Q: What does DFT (PBE) give for AgLiTa2O6 [Cmmm]?
A: The electron effective mass is 0.43 m_e.

Task: estimate the DFT (PBEsol) result for YSc2AlN4 [P2/m].
Answer: atomic volume 11.4 Å³/atom